We ran r2SCAN+SOC on Ca3Au9Sn2 (No. 12) and found that its density of states N(E) averaged over approximately E_F ± 0.4 eV is 0.361 states/eV per atom. When In-site Ga in antiperovskite Sc3InN (No. 221) (on 1 of 7 sublattice sites) is calculated with GGA-PBEsol, the density of states N(E) averaged over approximately E_F ± 0.4 eV is 0.450 states/eV per atom. When a neutral He interstitial in Ba5Ca (P4/mmm) (24-atom cell) is calculated with r2SCAN+SOC, the density of states N(E) averaged over approximately E_F ± 0.4 eV is 1.396 states/eV per atom. When Ni-site Pt in Ni3Ga7 (No. 229) (on 1 of 12 sublattice sites) is calculated with HSE12s, the density of states N(E) averaged over approximately E_F ± 0.4 eV is 0.189 states/eV per atom. When Fe-site Cr in FeCo2NiB4 (No. 6) (on 1 of 4 sublattice sites) is calculated with r²SCAN, the density of states N(E) averaged over approximately E_F ± 0.4 eV is 0.415 states/eV per atom. We ran r²SCAN on a neutral O interstitial in Ag5Pb2O6 (No. 162) (calculated in a cell of 39 atoms) and found that its density of states N(E) averaged over approximately E_F ± 0.4 eV is 0.190 states/eV per atom. We ran GGA-PBEsol on Re substituting for Zr (3-fold site) in hexagonal ZrO (P-62m) (1 in 18) and found that its density of states N(E) averaged over approximately E_F ± 0.4 eV is 0.253 states/eV per atom. When CrFe2Pd8 (No. 12) is calculated with HSE (remark: not the ground state), the density of states N(E) averaged over approximately E_F ± 0.4 eV is 0.410 states/eV per atom, the spin polarization near the Fermi level is -27.59 % and the largest local magnetic moment (spin contribution) is 3.771 μB. We ran HISS on Ni3Zn2B (No. 12) and found that its density of states N(E) averaged over approximately E_F ± 0.4 eV is 0.264 states/eV per atom. When a neutral Ti-on-Sc antisite in ScTi2Al4 (No. 139) (calculated in a cell of 28 atoms) is calculated with HSE, the density of states N(E) averaged over approximately E_F ± 0.4 eV is 0.619 states/eV per atom. We ran r2SCAN+SOC on BaLaBi (No. 139) and found that its density of states N(E) averaged over approximately E_F ± 0.4 eV is 1.077 states/eV per atom. We ran SCAN on Lu substituting for W in WAlO4 (Cmmm) (1 in 4) (remark: doubtful: the average over energy may be far from the value at the Fermi level itself, and can even change the other way) and found that its density of states N(E) averaged over approximately E_F ± 0.4 eV is 0.123 states/eV per atom. We ran r²SCAN on a neutral Pd-site vacancy (site 5 of 5) in MgSc3Pd12 (No. 123) (calculated in a cell of 32 atoms) and found that its density of states N(E) averaged over approximately E_F ± 0.4 eV is 0.652 states/eV per atom. We ran BEEF-vdW on Ir-site Ru (site 2 of 4) in La3Ir8In (No. 8) (on 1 of 24 sublattice sites) and found that its density of states N(E) averaged over approximately E_F ± 0.4 eV is 0.917 states/eV per atom. We ran HSE on a neutral vanadium-site vacancy (site 5 of 6) in ordered V7W0.5Mo0.5 (No. 65) (calculated in a cell of 32 atoms) and found that its density of states N(E) averaged over approximately E_F ± 0.4 eV is 1.064 states/eV per atom. We ran r2SCAN+SOC on Pd3Bi (No. 51) and found that its density of states N(E) averaged over approximately E_F ± 0.4 eV is 0.506 states/eV per atom. We ran r2SCAN+SOC on W3Mo4 (No. 139) and found that its density of states N(E) averaged over approximately E_F ± 0.4 eV is 0.511 states/eV per atom. We ran HSE on a neutral O interstitial in LaScZn2 (P4/mmm) (32-atom cell) and found that its density of states N(E) averaged over approximately E_F ± 0.4 eV is 0.670 states/eV per atom. We ran r²SCAN on MgYPt6 (P4/mmm) and found that its density of states N(E) averaged over approximately E_F ± 0.4 eV is 0.709 states/eV per atom. We ran HSE on a neutral N-site vacancy (site 2 of 2) in Hf8C3N3S2 (No. 164) (calculated in a cell of 48 atoms) and found that its density of states N(E) averaged over approximately E_F ± 0.4 eV is 0.263 states/eV per atom. We ran optB88-vdW on MnFe3N4 (No. 121) and found that its density of states N(E) averaged over approximately E_F ± 0.4 eV is 0.791 states/eV per atom. When Sr3Ti2O6 (No. 139) is calculated with HISS, the density of states N(E) averaged over approximately E_F ± 0.4 eV is 0.130 states/eV per atom. When CoRhNi6Cu6 (No. 6) is calculated with r²SCAN, the density of states N(E) averaged over approximately E_F ± 0.4 eV is 0.817 states/eV per atom, the spin polarization near the Fermi level is -58.48 %, the largest local magnetic moment (spin contribution) is 1.970 μB and the ΔE_mix vs. R3m CoNi3Cu3 and R3m RhNi3Cu3 is -4.377 meV atom⁻¹. When a neutral H interstitial in Ca2Rh3As (No. 166) (calculated in a cell of 24 atoms) is calculated with HSE, the density of states N(E) averaged over approximately E_F ± 0.4 eV is 0.363 states/eV per atom. When SnGe4Si9 (No. 160) is calculated with LDA, the density of states N(E) averaged over approximately E_F ± 0.4 eV is 0.086 states/eV per atom. When GdH3 (P-3c1) is calculated with SOGGA, the density of states N(E) averaged over approximately E_F ± 0.4 eV is 0.024 states/eV per atom and the largest local magnetic moment (spin contribution) is 6.804 μB. When YbAu4 (No. 12) is calculated with r2SCAN+D4 (remark: doubtful: the average over energy may be far from the value at the Fermi level itself, and can even change the other way), the density of states N(E) averaged over approximately E_F ± 0.4 eV is 3.075 states/eV per atom. We ran GGA-PBEsol on Sr4Pd8BiSb3 (No. 42) and found that its density of states N(E) averaged over approximately E_F ± 0.4 eV is 0.458 states/eV per atom and its ΔE_mix vs. Pmmn SrPd2Bi and Pmmn SrPd2Sb is 0.029 meV atom⁻¹. We ran optPBE-vdW on a neutral Ta vacancy (site 3 of 3) in Ta5Cr (Cmmm) (24-atom cell) and found that its density of states N(E) averaged over approximately E_F ± 0.4 eV is 1.190 states/eV per atom. When LaPt4Ag (No. 216) is calculated with LDA, the density of states N(E) averaged over approximately E_F ± 0.4 eV is 0.565 states/eV per atom. We ran HSE12 on a neutral N-site vacancy (next to 3 Nb and 3 Ti) in TiNb3C2N2 (No. 160) (calculated in a cell of 32 atoms) and found that its density of states N(E) averaged over approximately E_F ± 0.4 eV is 0.242 states/eV per atom. We ran LDA on Zr2InGa2 (No. 127) and found that its density of states N(E) averaged over approximately E_F ± 0.4 eV is 0.479 states/eV per atom.